First-principles data

We ran PBEsol ΔSCF on HSE06 geometries on an O atom (bonded to 1 H at 1.00 Å, 1 Ga at 1.84 Å and 1 Zn at 2.02 Å; bonded to the added H; 0.7 Å into the amorphous InGa3Zn2O8 from the interface) at N on O's site with added H (charge +4; spin moment 2 μB; 0.4 Å into the amorphous InGa3Zn2O8 from the interface) in a stack of amorphous InGa$_{3}$Zn$_{2}$O$_{8}$ capped with amorphous Al$_{2}$O$_{3}$ (remark: atoms' shifts narrowly missed their lab check; one small model of the interface; the mean of any spin-split line; includes a wider rearrangement of the stack; an unsure alignment) and found that its O 1s core-level shift relative to the same atom in the defect-free structure is 1.78 eV.
We ran r²SCAN ΔSCF on an O atom (neighbours Ga at 1.84 Å (which has 4 O), In at 2.07 Å (5 O), In at 2.24 Å (6 O)) in amorphous indium gallium oxide with an atomic In:Ga ratio of 1:1 (defect-free, quenched sample 6) (remark: not checked against measurements; a learned potential made the glass) and found that its E$_{B}$(O 1s) − ⟨E$_{B}$(O 1s, defect-free film)⟩ is 0.01 eV.
We ran HSE06 ΔSCF on an O atom (bonded to 1 H at 1.00 Å and 2 Ge at 1.81 to 2.06 Å; bonded to the added H; 1.9 Å into the amorphous GeO2 from the interface) at interstitial H (charge -1; 1.0 Å into the amorphous GeO2 from the interface) in a stack of GeO$_{2}$/Ge(001) interface (remark: atoms' shifts narrowly missed their lab check; one small model of the interface; includes a wider rearrangement of the stack; atoms move off their sites; the H stays a proton, with its electrons on the stack's own atoms) and found that its core-level shift (CLS) of O 1s from its mean binding energy inside the pristine (defect-free) amorphous GeO$_{2}$ is -0.18 eV.
When an O atom (neighbours Ga at 1.84 Å (which has 4 O), In at 2.02 Å (4 O), In at 2.25 Å (4 O); 3.62 Å from the defect) at an O vacancy holding one H (charge -1; as H on metal; the missing O was bonded to 1 In and 2 Ga; nearest metals Ga at 1.6 Å, In at 1.7 Å, Ga at 2.1 Å, Ga at 3.2 Å and Ga at 3.8 Å) in amorphous indium gallium oxide with an atomic In:Ga ratio of 1:2 is calculated with LAK ΔSCF on r²SCAN geometries (remark: not checked against measurements; a learned potential made the glass; metals trap two of the electrons, and in HSE06 such forms are almost never as stable as charge +1; without the cell's charged background, about 0.2 eV higher per unit of positive charge), the E$_{B}$(O 1s) − ⟨E$_{B}$(O 1s, defect-free film)⟩ is -0.18 eV.
When an O atom (neighbours Zn at 1.89 Å (which has 4 O), Ga at 1.90 Å (5 O), Ga at 1.99 Å (3 O); 3.13 Å from the defect) at an O vacancy holding one H (charge -1; as H on metal; the missing O was bonded to 2 Ga and 1 Zn; nearest metals Ga at 1.5 Å, Ga at 1.6 Å, Zn at 2.0 Å, Ga at 3.5 Å and Zn at 3.5 Å) in non-crystalline In–Ga–Zn oxide with [In]:[Ga]:[Zn] = 1:3:2 is calculated with HSE06 ΔSCF on r²SCAN geometries (remark: not checked against measurements; a learned potential made the glass; metals trap two of the electrons, and in HSE06 such forms are almost never as stable as charge +1; without the cell's charged background, about 0.2 eV higher per unit of positive charge), the E$_{B}$(O 1s) − ⟨E$_{B}$(O 1s, defect-free film)⟩ is -0.81 eV.
When an O atom (in C12H9Co2O6; bonded to C; one of 3 alike) of reacted dicobalt hexacarbonyl tert-butylacetylene (split into C12H9Co2O6 (on N and Si) and H (on N)) on pristine (0001) facet of β-phase Si$_{3}$N$_{4}$ (coverage 0.67 per nm²) is calculated with PBEsol ΔSCF on r²SCAN+rVV10 geometries (remark: not checked against measurements; the surface is metastable, as it has a lower form; other products may be lower; less sure, as electrons probably drifted into a level that the hole pulls down), the core-level O 1s binding-energy shift (relative to O bonded to C in gaseous CCTBA) is -1.09 eV.
When an O atom (in a molecule with no bond to the surface; bonded to C and Si; accepting 2 H bonds from O) of intact adsorbed SiMe3(OMe) on hydroxylated α-Al2O3(0001), with 15.3 bridging OH per nm² (coverage 0.73 per nm²) is calculated with r²SCAN ΔSCF on r²SCAN+rVV10 geometries (remark: not checked against measurements), the core-level O 1s binding-energy shift (relative to O bonded to C and Si in gaseous SiMe3(OMe)) is -0.57 eV, the initial-state part of the O 1s shift (relative to O bonded to C and Si in gaseous SiMe3(OMe)) is 0.43 eV and the final-state (screening) part of the O 1s shift (relative to O bonded to C and Si in gaseous SiMe3(OMe)) is -1.00 eV.
When an O atom (bonded to 1 Si at 1.64 Å, 1 Hf at 2.16 Å and 1 Zr at 2.20 Å; 3.1 Å from the defect's centre; 0.1 Å into the orthorhombic Hf0.5Zr0.5O2 from the interface) at an O vacancy with added 2 H (charge +2; at the interface) in a stack of orthorhombic Hf0.5Zr0.5O2(100) on amorphous SiO2 is calculated with PBEsol ΔSCF on HSE06 geometries (remark: atoms' shifts narrowly missed their lab check; one small model of the interface; the alloy is an ordered stand-in), the O 1s core-level shift relative to the same atom in the defect-free structure is 0.65 eV, the contribution of initial-state effects to the oxygen 1s XPS shift compared with the same atom without the defect is 0.72 eV and the screening part of the defect-induced O 1s core-level shift (same atom, with vs. without the defect) is -0.07 eV.